the gas-phase dissociation MoMe6⁺ (in loosely held pieces) → MoMe5⁺ (rearranged) + CH3 was studied in ωB97M-V//ωB97X-D3(BJ) (remark: not checked against measurements), where its dissociation energy at 0 K equals 1.99 eV.
Al-substituted rutile TiO2 (16-f.u. supercell, 2 Al_Ti, 1 oxygen vacancy) (most stable structure found, monoclinic Cm, (110) film epitaxially constrained to RuO2, axes referred to ideal rutile with a ≤ b) was studied in r2SCAN+rVV10 (remark: not checked against measurements; the rutile cell can't hold a distortion that may lower it; for one orientation of the dopants; the cell is polar, so this may be a frozen ferroelectric's response; undoped rutile TiO2 comes out much too soft; includes local shifts around the defects), where its ionic polarization from formal charges equals 21.1 μC/cm².
Within PW6B95-D3(BJ)//ωB97X-D3(BJ), the gas-phase formation of WO(OOH)Cl3 and HCl from WOCl4 and H2O2 by protonolysis (remark: the same calculation in ωB97M-V missed its lab check on transition metals' reaction enthalpies) is found to have a reaction enthalpy at 298 K of -10.4 kJ/mol.
Within HSE06 on r2SCAN geometries, an O atom (bonded to 1 In and 2 Ga at 1.81 to 2.08 Å) in In-Ga-Zn oxide (amorphous, 2:1:2 metal atomic ratio) (quenched sample no. 3, free of defects) (remark: such values missed their lab check; a learned potential made the glass) is found to have a quadrupole coupling C_Q of ¹⁷O of 5.44 MHz.
Within PBEsol, wurtzite AlN with 8.33% Zn and 8.33% Hf on the cation sublattice ((0001) film, biaxial strain ε = +2%, one Al40Zn4Hf4N48 quasirandom cell, no domain walls) (remark: the same calculation in r2SCAN+rVV10 missed its lab check) is found to have a piezoelectric constant d33,f of a clamped film (along its normal) of 9.75 pm/V.
An O atom (neighbours Zn at 1.96 Å (which has 3 O), Zn at 1.96 Å (4 O), Zn at 1.98 Å (4 O), Zn at 2.14 Å (5 O); 3.2 Å from the defect) at an O vacancy holding one H (charge 0; as H on metal; the missing O was bonded to 1 In, 1 Ga and 2 Zn; nearest metals Zn at 1.7 Å, Zn at 1.9 Å, Ga at 2.2 Å, In at 2.3 Å and Zn at 2.8 Å) in amorphous In-Ga-Zn oxide (In:Ga:Zn = 1:3:6) was studied in HSE06 on r2SCAN geometries (remark: not checked against measurements; a learned potential made the glass; it may ionize in a larger cell; this form is never the stable one in HSE06), where its isotropic ¹⁷O hyperfine coupling equals -75.1 MHz, its principal ¹⁷O hyperfine value (smallest in size) equals -65.4 MHz, its principal ¹⁷O hyperfine value (middle in size) equals -65.6 MHz and its principal ¹⁷O hyperfine value (largest in size) equals -94.2 MHz.
Within r2SCAN ΔSCF, a Zn atom (neighbours O at 1.83, 1.92 and 2.06 Å; nearest metal Zn at 2.81 Å) in amorphous Ga-Zn oxide (Ga:Zn = 1:5) (defect-free, quenched sample 1) (remark: not checked against measurements; a learned potential made the glass) is found to have a core-level Zn 2p binding-energy shift (relative to its element's mean in the defect-free film) of 0.88 eV.
CH3OH* → CH3O* + H* on Ru(10-15) was studied in harmonic transition-state theory on optB88-vdW//rev-vdW-DF2 (remark: the same calculation in rev-vdW-DF2 missed its lab check on barriers), where its log10 of the forward rate constant in s⁻¹ (200 °C) equals 10.0, its log10 of the forward rate constant in s⁻¹ (300 °C) equals 10.5, its log10 of the forward rate constant in s⁻¹ (400 °C) equals 10.9, its log10 of the backward rate constant in s⁻¹ (300 °C, per site at unit coverages) equals 2.4 and its log10 of the reaction probability per collision from the gas (300 °C) equals 0.0.
gaseous Hf(NH3) (name: amminehafnium) was studied in binary-encounter-Bethe (BEB) theory on Hartree-Fock orbitals with an ωB97M-V threshold (remark: not checked against measurements; Hartree-Fock's electronic state may differ from DFT's), where its total electron-impact ionization cross section at 50 eV equals 12.1 Å², its total electron-impact ionization cross section at 70 eV equals 11.5 Å², its total electron-impact ionization cross section at 100 eV equals 10.3 Å², its total electron-impact ionization cross section at 200 eV equals 7.50 Å², its total electron-impact ionization cross section at 500 eV equals 4.17 Å² and its total electron-impact ionization cross section at 1000 eV equals 2.47 Å².
Within r2SCAN + a Boltzmann size-effect model, Cd1 Pt2 Zn1 (space group P4/mmm, no. 123) ((001) single crystal, in-plane transport perpendicular to [100], fully diffuse surface scattering (p = 0)) (remark: not checked against measurements; its bulk resistivity comes from a calculation that missed its lab check) is found to have a thin-film resistivity at 295 K (5 nm thick) of 19.6 μΩ cm, a thin-film resistivity at 295 K (10 nm thick) of 12.4 μΩ cm and a thin-film resistivity at 295 K (20 nm thick) of 8.25 μΩ cm.
AsHCl2⁺ → H⁺ + AsCl2 in the gas phase was studied in ωB97M-V//ωB97X-D3(BJ) (remark: not checked against measurements), where its dissociation energy at 0 K equals 6.17 eV.
Within r2SCAN with HSE06 band edges, a chromium interstitial defect in alpha-GaN (dopant-favourable growth limit, μ_Cr − μ_Cr(elemental) = -0.46 eV) (remark: a lower state may be missing; an unsure finite-size correction; not checked against measurements) is found to have a formation energy with Fermi level at valence band top (charge +4) of 1.06 eV, a formation energy with Fermi level at valence band top (charge +3) of 0.24 eV and a formation energy with Fermi level in mid gap of 5.06 eV.
NMe3 adsorbed on bare Ge(100), with buckled dimers (p(2×2)) (molecular adsorption, coverage 0.78 nm⁻²) was studied in r2SCAN+rVV10, where its net Bader charge on the adsorbate equals 0.11 e and its vacuum level shift on adsorption equals -0.93 eV.
Within ωB97M-V//ωB97X-D3(BJ), the gas-phase dissociative ionization e⁻ + SiEt2Cl → SiEtCl + C2H5⁺ + 2 e⁻ (remark: not checked against measurements) is found to have a thermochemical threshold energy at 0 K of 10.10 eV.
the reaction Ni(CH3CH(CH2)CH3)Cl* → Ni(CH3C(CH2)CH3)Cl* + H* on Al/Ni-terminated NiAl(110) was studied in optB88-vdW//rev-vdW-DF2 (remark: the same calculation in rev-vdW-DF2 missed its lab check; the barrier may be too low, as DFT didn't follow the whole path), where its activation barrier from the adsorbed reactant equals 0.47 eV.
Ga1 Mg1 (space group I41/a, no. 88) (r2SCAN-optimized geometry) was studied in PBEsol + Boltzmann transport with a constant mean free path (remark: the same calculation in r2SCAN missed its lab check), where its ordinary weak-field Hall coefficient at 295 K (negative if electron-like) (field along a) equals 0.911 ×10⁻¹⁰ m³/C, its ordinary weak-field Hall coefficient at 295 K (negative if electron-like) (field along c) equals 2.75 ×10⁻¹⁰ m³/C and its ordinary weak-field Hall coefficient at 295 K (negative if electron-like) (averaged over directions) equals 1.52 ×10⁻¹⁰ m³/C.
the gas-phase dissociative electron attachment e⁻ + Ta(NtBu)(NH2) → Ta(NtBu)⁻ + NH2 was studied in PBE0-D3(BJ)//ωB97X-D3(BJ) (remark: not checked against measurements), where its thermochemical threshold energy at 0 K equals 3.55 eV.
a free-standing (0001) film of 4 cation layers cut from hexagonal (P-3m1) La2O3 (indexed using lattice parameters 3.9, 3.9 and 6.1 Å, applied biaxial strain of +2%, nothing adsorbed) was studied in r2SCAN+rVV10 (remark: the same calculation in HSE06 missed its lab check; the k-mesh can miss a band edge), where its ionisation energy (from the bulk band edge, mean of both faces) equals 5.31 eV.
the gas-phase protolysis Ir(acac)(CO)2 + CH3OH → Ir(CH3O)(CO)2 + Hacac (Hacac: acetylacetone (enol), acac: acetylacetonate) was studied in r2SCAN-D4//ωB97X-D3(BJ) (remark: the same calculation in ωB97M-V missed its lab check on activation energies; the saddle lies below the separated products), where its activation enthalpy at 298 K (from separated reactants, singlet path) equals 53.3 kJ/mol.
the transition state of the gas-phase ligand exchange BBr3 + Zn(C2H5)2 → BBr2CH2CH3 + Zn(C2H5)Br (singlet path) was studied in ωB97X-D3(BJ), where its magnitude of the imaginary frequency equals 262 cm-1, its Br-Zn distance (additional bond between the two reactants) equals 2.91 Å, its Br-Zn Mayer bond order (additional bond between the two reactants) equals 0.14 and its total Hirshfeld charge on the first reactant's atoms equals 0.02 e.
A Zn atom (bonded to 4 O; 3.29 Å from the defect) at an O vacancy holding two H (charge 0; as two H on metals; the missing O was bonded to 1 In and 3 Zn; nearest metals Zn at 1.9 Å, Zn at 1.9 Å, In at 2.1 Å, Zn at 2.2 Å and In at 3.6 Å) in In-Ga-Zn oxide (amorphous, 5:1:6 metal atomic ratio) was studied in r2SCAN (remark: not checked against measurements; a learned potential made the glass; with the core hole its sign may differ), where its initial-state Zn 1s binding-energy shift (relative to its element's mean in the defect-free film) equals 0.06 eV and its initial-state Zn 1s binding-energy shift (relative to the same atom without the defect) equals 0.06 eV.
A C atom (bonded to 2 H, C and Ga; one of 2 alike) of intact adsorbed GaEt3 on clean C54-TiSi2(001) (θ = 0.64 nm⁻²) was studied in PBEsol ΔSCF on r2SCAN+rVV10 geometries (remark: not checked against measurements; the thin slab distorts; the surface is metastable, as it has a lower form; at best metastable, as a reacted form is lower), where its core-level C 1s binding-energy shift (relative to C bonded to 2 H, C and Ga in gaseous GaEt3, after adding the adsorbate-free surface's work function) equals -1.86 eV.
Within PBE0-D3(BJ)//ωB97X-D3(BJ), the electron-induced loss of a singly charged oxygen cation from gas-phase OsO2Cl2 leaving neutral OsOCl2 and 2 free electrons (remark: not checked against measurements) is found to have a thermochemical threshold energy at 0 K of 18.48 eV.
Within ωB97X-D3(BJ), gaseous isoprene⁺ (doublet, cation of: 2-methyl-1,3-butadiene) is found to have a highest Hirshfeld spin population on one CH2 group of 0.47, a Hirshfeld spin population on the CH group of 0.03, a Hirshfeld spin population on the C atom that bears no H of 0.09 and a Hirshfeld spin population on the CH3 group of 0.02.
A Zn atom (bonded to 5 O; 3.87 Å from the defect) at an O vacancy holding one H (charge -1; as H on metal; the missing O was bonded to 2 In and 1 Ga; nearest metals Ga at 1.8 Å, In at 1.8 Å, In at 2.0 Å, Ga at 3.2 Å and Ga at 3.2 Å) in In-Ga-Zn oxide (amorphous, 1:3:2 metal atomic ratio) was studied in HSE06 on r2SCAN geometries (remark: such values missed their lab check; a learned potential made the glass; it may ionize in a larger cell; metals trap two of the electrons, and in HSE06 such forms are almost never as stable as charge +1), where its quadrupole coupling C_Q of ⁶⁷Zn equals -15.6 MHz.
Sb on Zn's site in wurtzite ZnO (space group P63mc) (charge +2, spin 1/2, about C3v symmetry, nucleus: O with 1 Sb at 1.99 Å and 3 Zn at 2.09 Å, 1.99 Å from the atom with the most spin) was studied in r2SCAN on HSE06 geometries (remark: this charge is never the stable one; in a test radical the isotropic part was over 25% off the all-electron value), where its isotropic ¹⁷O hyperfine coupling a equals -107 MHz and its axial ¹⁷O hyperfine coupling b (A∥ = a + 2b) equals -18.5 MHz.
Within transition-state theory on ωB97M-V//r2SCAN+rVV10, the reaction O-[C3H9Si]* + Hf(NMe2)4 → O-Hf(NMe2)3* + [C3H9Si]NMe2 (Hf(NMe2)4 = tetrakis(dimethylamido)hafnium) at a full inhibitor layer of (dimethylamino)trimethylsilane (bound by SiMe3(NMe2) + H* → SiC3H9* + C2H7N; 2.5 per nm²), less one molecule per cell, on amorphous HfO2 with 6.7 OH/nm² (1.19 nm² slab cell, gas phase at 10 Pa) (remark: not checked against measurements; from a constrained structure, not a true saddle; one patch of a glass that a learned potential made; other bonds change too; with estimated vibrations) is found to have a log10 of the net rate per site in s⁻¹, ignoring competing reactions (150 °C) of -14.3, a log10 of the net rate per site in s⁻¹, ignoring competing reactions (250 °C) of -13.0 and a log10 of the net rate per site in s⁻¹, ignoring competing reactions (350 °C) of -12.2.
Within transition-state theory on r2SCAN+rVV10, the reaction O-Mg(C5H5)* + H2O → O-Mg(OH)* + CpH (co-reactant's ligand exchange; following O-H* + MgCp2 → O-Mg(C5H5)* + CpH; the grafted Mg is bonded to one O and two OH of the surface) on hydroxylated MgO (111) surface carrying 13.1 bridging OH per square nanometre (0.91 nm² slab cell) (remark: this method missed its lab check on barriers; a lower path may exist; the products lie above the transition state) is found to have a log10 of the rate constant of crossing the barrier in s⁻¹ (from the adsorbed state, 300 °C) of 5.3 and a log10 of the rate constant of crossing the barrier in s⁻¹ (from the adsorbed state, 400 °C) of 6.5.
a free-standing ZrO2 slab (parent phase: monoclinic P21/c, orientation: (010), cation layers: 6) (-3% in-plane biaxial strain, unpassivated) was studied in r2SCAN+rVV10 (remark: not checked against measurements), where its in-plane stress along the cell's 4.98 Å edge (of the equally strained bulk crystal, positive if tensile) equals -8.19 GPa, its in-plane stress perpendicular to the cell's 4.98 Å edge (of the equally strained bulk crystal, positive if tensile) equals -7.41 GPa, its in-plane shear stress magnitude along the cell's 4.98 Å edge (of the equally strained bulk crystal) equals 2.89 GPa, its surface stress along the cell's 4.98 Å edge (positive if tensile) equals -1.58 N/m, its surface stress perpendicular to the cell's 4.98 Å edge (positive if tensile) equals 0.24 N/m and its magnitude of the shear surface stress along the cell's 4.98 Å edge equals 0.58 N/m.
Within r2SCAN+rVV10, H2Se adsorbed on the hydrogen-terminated Si0.5Ge0.5(100) surface with a (2×1) dimer reconstruction and a single H on each dimer atom (molecular adsorption, coverage 0.82 nm⁻²) (remark: one random arrangement of the alloy) is found to have a deformation energy of the surface of 0.01 eV, a deformation energy of the adsorbate of 0.00 eV, an interaction energy of the deformed adsorbate and surface of -0.23 eV, a nonlocal dispersion term of the adsorption energy of -0.16 eV, a zero-point energy change on adsorption of 0.04 eV and a highest harmonic wavenumber of the adsorbate of 2413 cm-1.
Within r2SCAN on HSE06 geometries, a copper-for-aluminum substitution in alpha-Al2O3 (space group R-3c, no. 167) (charge -1, spin 1/2, about C1 symmetry, nucleus: Al with 6 O at 1.84 to 2.00 Å, 2.77 Å from the atom with the most spin) is found to have a quadrupole coupling eQVzz/h of ²⁷Al of 1.72 MHz and a net spin on the atom (in its Voronoi cell) of -0.001 electrons.
A surface Si atom (bonded to Cl and 3 Si; 1.9 Å below the adsorbate-free surface's top heavy atom; one of 2 alike) beside reacted GaEt3 (split into C4H10ClGa (with Cl from the slab, with no bond to the surface) and C2H5 (on Si)) on Cl-terminated Si(100)-(2×1) (one Cl per dimer atom) (θ = 0.85 nm⁻²) was studied in r2SCAN ΔSCF on r2SCAN+rVV10 geometries (remark: its lab check passed, but had no case like this; other products may be lower), where its core-level Si 2p3/2 binding energy (from the vacuum level of the adsorbate-free surface, calibrated to one measured line) equals 105.79 eV, its core-level Si 2p3/2 binding-energy shift (relative to the substrate's own line) equals 0.87 eV, its initial-state part of the Si 2p3/2 shift (relative to the substrate's own line) equals 0.65 eV and its final-state (screening) part of the Si 2p3/2 shift (relative to the substrate's own line) equals 0.22 eV.